First-principles data

* Sr3V2O8 (C2): DFT (r2SCAN) (remark: doubtful) harmonic average of the effective mass of holes over crystal directions 2.083 m0